Computed values

InAlN2 (Pna21), (010) surface, 16.6 Å film by HSE => mean nearest-neighbour (NN) spacing 1.927 Å, z$_{max}$ − z$_{min}$ of the slab's atomic positions 15.19 Å, shortest interatomic distance 1.779 Å
YScO3 (Pnma), Cr substituting for Sc, 1 in 8 by r²SCAN => ΔE$_{sub}$ 3.44 eV